Calculated properties

## MgAl2SnO6 (R32), at 8 GPa
optB86b-vdW results
hole mass (harmonic mean over directions): 0.708 m_e

## AgInI2, sheet
DFT-LDA results
ionization energy: 5.36 eV

## trigonal Mg2Mn2SeTe3 (P3m1)
WC results
remark: not the ground state
energy of formation: -0.51 eV/atom

## cubic KLaSn2O6 (Fm-3m)
DFT (PBEsol) results
energy relative to the P4/mmm structure: 97.24 meV/atom

## monoclinic Ti3Te4 (C2/m), (001) plane strained biaxially by +0.5%
DFT (PBE) results
volume: 24.4 Å³/atom

## GeI2 (P42/mnm)
DFT (PBE) results
density: 4.713 g/cm³
mean distance to the nearest neighbour: 3.014 Å
lattice constant a: 7.221 Å
lattice constant c: 4.412 Å
mean distance from the Ge site to its 6 nearest neighbours: 3.027 Å

## Cu2O (Fm-3m)
DFT (PBE) results
density of states within about 0.2 eV of the Fermi level: 0.920 states/eV per atom
mean Fermi velocity: 1.213 10⁵ m/s

## Al2InGaO6 (P-3m1), +2.25% uniaxial strain along [0001]
CHGNet 0.3.0 (machine-learned potential) results
energy relative to the unstrained cell: 3.937 meV/atom
uniaxial stress, positive in tension: 4.984 GPa

## hexagonal NbC2 (P6/mmm)
DFT (PBE) results
theoretical band gap: 0.00 eV

## monoclinic HfSiC2 (Cm), shear strain of +2.25% between the [010] and [100] directions
DFT (PBEsol) results
remark: doubtful: the k-points may have missed a band edge, or a crossing of bands
theoretical band gap: 0.66 eV

## orthorhombic GeSi2 (Imma), external pressure of 6 GPa
DFT (PBEsol) results
lowest optical phonon at the zone centre (negative if imaginary): 87.32 cm⁻¹

## trigonal ScBP2 (P-3m1)
DFT (r2SCAN) results
density of states within about 0.2 eV of the Fermi level: 0.238 states/eV per atom

## trigonal SnC (P3m1)
DFT (PBEsol) results
density: 6.814 g/cm³
mean distance to the nearest neighbour: 2.178 Å
lattice constant a: 3.557 Å
lattice constant c: 14.54 Å
mean distance from the Sn site to its 4 nearest neighbours: 2.179 Å

## tetragonal LaC2
DFT (PBE) results
density of states within about 0.2 eV of the Fermi level: 0.350 states/eV per atom
mean Fermi velocity: 7.094 10⁵ m/s
Drude plasma energy (mean over directions): 5.604 eV
Drude plasma energy (in the basal plane): 5.165 eV
Drude plasma energy (along c): 6.392 eV
resistivity times mean free path, ρλ (mean over directions): 12.53 10⁻¹⁶ Ω m²

## ferroelectric LiNbO3 (R3c)
DFT (PBE) results
remark: doubtful
mean electron mass: 1.41 m_e

## MgZnO2 (Pm)
DFT-LDA results
theoretical band gap: 1.94 eV
measured: Mg0.5Zn0.5O (alloy): band gap = 4.5 eV (film, metastable solid solution)

## trigonal InGaAlP3 (P3m1)
DFT (PBEsol) results
remark: without LO-TO splitting
top optical phonon: 430 cm-1

## TaWSe4, sheet
DFT (r2SCAN) results
density of states within about 0.2 eV of the Fermi level: 0.444 states/eV per atom

## MgEr4Co (F-43m)
DFT (PBE) results
energy of formation: -0.16 eV/atom

## CdZnSSe (P3m1), at 2 GPa
DFT (PBEsol) results
lattice constant a: 3.962 Å
lattice constant c: 6.669 Å
density: 5.291 g/cm³
mean distance to the nearest neighbour: 2.411 Å
shortest distance from Cd to its first shell of neighbours: 2.478 Å
longest distance from Cd to its first shell of neighbours: 2.553 Å

## t-Te, uniaxially strained by -2% along [11-20]
PBE+D3(BJ) results
lattice constant a: 4.304 Å
lattice constant c: 6.010 Å
density: 6.677 g/cm³
mean distance to the nearest neighbour: 2.919 Å
shortest distance from Te to its first shell of neighbours: 2.917 Å
longest distance from Te to its first shell of neighbours: 2.922 Å
measured: unstrained Te (hexagonal-rhombohedral, P3121): density = 6.24 g/cm³ (293 K); unstrained Te (selenium type, hexagonal, P3121): a = 4.457, c = 5.929 Å

## trigonal MgZnSSe (P3m1)
HSE06@PBE results
theoretical band gap: 2.84 eV

## trigonal Ti2NbN3 (P-3m1)
SevenNet-0 (machine-learned potential) results
volume: 10.1 Å³/atom

## simple cubic As
DFT-LDA results
mean Fermi velocity: 16.79 10⁵ m/s